{"compound": "NbMo2Al8", "space_group": "C2/m", "method": "SevenNet-0 (machine-learned potential)", "ΔHf [eV atom⁻¹]": -0.39}
{"compound": "orthorhombic Pd3MgSr3", "space_group": "Cmcm", "method": "vdW-DF2", "remark": "doubtful: it includes the strain energy of another functional's geometry", "ΔHf [eV atom⁻¹]": -0.76}
{"compound": "monoclinic Ag2Au3Pt2", "space_group": "C2/m", "method": "DFT-r2SCAN", "ΔHf [eV atom⁻¹]": -0.05}
{"compound": "B-vanadium pentoxide", "space_group": "C2/c", "observed": "V2O5 (Pmmn): formation enthalpy -1600 kJ/mol (298 K)", "method": "DFT-PBEsol", "ΔHf [eV atom⁻¹]": -2.23}
{"compound": "triclinic Sn2HfIn4O12", "space_group": "P1", "method": "DFT-r2SCAN", "ΔHf [eV atom⁻¹]": -2.17}
{"compound": "alpha-cristobalite germanium dioxide", "observed": "GeO2 (phase not stated): formation enthalpy -535 kJ/mol", "method": "LAK", "remark": "doubtful: it includes the strain energy of another functional's geometry", "ΔHf [eV atom⁻¹]": -1.76}
{"compound": "tetragonal BiNbO4 (bismuth niobate)", "space_group": "I41/a", "method": "SevenNet-0 (machine-learned potential)", "ΔHf [eV atom⁻¹]": -2.09}
{"compound": "orthorhombic Pt2CaSrSiGe5", "space_group": "Amm2", "method": "DFT-PBEsol", "ΔHf [eV atom⁻¹]": -0.65}
{"compound": "cubic ZnBa2SeO6", "space_group": "Fm-3m", "method": "DFT-HSE06", "ΔHf [eV atom⁻¹]": -1.81}
{"compound": "monoclinic Hg2SeS", "space_group": "P21/m", "method": "PBEsol+D3", "remark": "doubtful: it includes the strain energy of another functional's geometry", "ΔHf [eV atom⁻¹]": -0.17}
{"compound": "Hf2Zr4FeSn2", "space_group": "Amm2", "method": "DFT-HSE06", "ΔHf [eV atom⁻¹]": -0.26}
{"compound": "SrIrO4", "space_group": "C2/c", "method": "MACE-MPA-0 (machine-learned potential)", "ΔHf [eV atom⁻¹]": -1.62}
{"compound": "orthorhombic HgBeS2", "space_group": "Pmn21", "method": "vdW-DF3-opt1", "remark": "doubtful: it includes the strain energy of another functional's geometry", "ΔHf [eV atom⁻¹]": -0.66}
{"compound": "orthorhombic MgSiPAs", "space_group": "I212121", "method": "PET-MAD-S 1.6 (machine-learned potential)", "ΔHf [eV atom⁻¹]": -0.46}
{"compound": "orthorhombic LuLaS3", "space_group": "Pnma", "method": "MS1", "remark": "doubtful: it includes the strain energy of another functional's geometry", "ΔHf [eV atom⁻¹]": -2.27}
{"compound": "Ga4Al2PSb2As3", "space_group": "P1", "method": "DFT-HSE06", "ΔHf [eV atom⁻¹]": -0.40}
{"compound": "monoclinic Hg2Fr8As3P", "space_group": "Pm", "method": "PET-MAD-S 1.6 (machine-learned potential)", "ΔHf [eV atom⁻¹]": -0.46}
{"compound": "orthorhombic Al8Cu2Ni2WRu3", "space_group": "Fmmm", "method": "PET-OMat-S (machine-learned potential)", "ΔHf [eV atom⁻¹]": -0.43}
{"compound": "tetragonal Cu2NiIr", "space_group": "P4mm", "method": "r²SCAN+rVV10", "ΔHf [eV atom⁻¹]": 0.09}
{"compound": "tetragonal AgCuBeCl4", "space_group": "I-4", "method": "DFT-PBEsol", "ΔHf [eV atom⁻¹]": -0.88}
{"compound": "rhombohedral PdSrF6", "space_group": "R-3m", "method": "WC", "remark": "doubtful: it includes the strain energy of another functional's geometry", "ΔHf [eV atom⁻¹]": -2.28}
{"compound": "CaAs2", "space_group": "P21/m", "method": "DFT-r2SCAN", "ΔHf [eV atom⁻¹]": -0.87}
{"compound": "orthorhombic AlMn5", "space_group": "Cmmm", "method": "DFT-PBEsol", "ΔHf [eV atom⁻¹]": -0.12}
{"compound": "tetragonal ZnAgSc4", "space_group": "P4/mmm", "method": "PET-OMat-S (machine-learned potential)", "ΔHf [eV atom⁻¹]": -0.19}
{"compound": "orthorhombic AuBa2Se", "space_group": "Pmmn", "method": "DFT-HSE06", "remark": "doubtful: it includes the strain energy of another functional's geometry", "ΔHf [eV atom⁻¹]": -1.38}
{"compound": "Y4SnSbS2", "space_group": "P2/m", "method": "DFT-HSE06", "ΔHf [eV atom⁻¹]": -1.62}
{"compound": "monoclinic InRbBr2", "space_group": "C2/c", "method": "DFT-PBEsol", "ΔHf [eV atom⁻¹]": -1.27}
{"compound": "monoclinic Co4NbTi3Si4", "space_group": "Pm", "method": "DFT-PBEsol", "ΔHf [eV atom⁻¹]": -0.38}
{"compound": "orthorhombic Co4Ta2HfGe2Si2", "space_group": "Immm", "method": "DFT-PBEsol", "ΔHf [eV atom⁻¹]": -0.66}
{"compound": "orthorhombic CuIrB", "space_group": "Fdd2", "method": "PET-MAD-S 1.6 (machine-learned potential)", "ΔHf [eV atom⁻¹]": -0.22}
{"compound": "tetragonal LuYCl5F", "space_group": "I4mm", "method": "DFT-r2SCAN", "ΔHf [eV atom⁻¹]": -2.81}
{"compound": "orthorhombic ZrSSe", "space_group": "Pnma", "method": "DFT-PBEsol", "ΔHf [eV atom⁻¹]": -1.46}